| compound | space group | system | functional | result |
|---|---|---|---|---|
| SrAgO2 | P4/mmm, #123 | - | DFT-PBEsol | enthalpy of formation -1.6 eV per atom |
| AgTlSnCl5F | P1, #1 | - | DFT-r2SCAN | highest Γ-point phonon frequency of the simulation cell 478.8 1/cm; energy relative to the composition-weighted average of AgTlSnF6 and AgTlSnCl6 in their P312 forms -15.18 meV per atom |
| CGe | C2/m, #12 | - | PET-OMat-S (machine-learned potential) | average volume per atom 12 Å³/atom |
| Pd7Ga | Fm-3m, #225 | - | DFT-r2SCAN | theoretical density 11.45 g/cm³; mean NN distance 2.754 Å; unit-cell edge length a 7.790 Å; mean distance between the gallium site and the 12 closest atoms 2.754 Å |
| TiSi | P4/mmm, #123 | - | DFT-r2SCAN | near-Fermi-level density of states (DOS, window half-width ≈ 0.2 eV) 0.916 states/eV per atom |
| NbCoSi | F-43m, #216 | - | BEEF-vdW | lowest optical phonon frequency at Γ (imaginary shown as negative) 280.9 1/cm |
| TlGaSSe | P63mc | - | r2SCAN+D3(BJ) | lowest optical phonon frequency at Γ (imaginary shown as negative) 16.89 1/cm |
| Al4BP5 | R3m, #160 | - | DFT-r2SCAN | unit-cell edge length a 3.752 Å; unit-cell parameter c 46.40 Å; theoretical density 2.409 g/cm³; mean NN distance 2.250 Å |
| TiSe | P6_3/mmc, #194 | - | LDA (VWN) | near-Fermi-level density of states (DOS, window half-width ≈ 0.2 eV) 0.572 states/eV per atom; average band velocity magnitude at EF 2.463 10⁵ m/s |
| Y2ScInN4 | Cmmm | at 8 GPa | DD-RSH-CAM | calculated band gap Eg 2.0 eV |
| MoV2C2 | R-3m | - | DFT-PBEsol | lowest optical phonon frequency at Γ (imaginary shown as negative) 175.1 1/cm |
| Hf2GaAl | Fm-3m, #225 | - | DFT-PBEsol | near-Fermi-level density of states (DOS, window half-width ≈ 0.2 eV) 1.048 states/eV per atom; average band velocity magnitude at EF 4.371 10⁵ m/s |